DFT results

With revPBE, we obtain for hcp hafnium metal (P63/mmc) a DOS within ~0.2 eV of E_F of 0.784 states/eV per atom.
Calculations on W2MoGeSi5 (Cm) (+3% biaxial strain in the (001) plane) with LAK yield a DOS within ~0.2 eV of E_F of 0.077 states/eV per atom.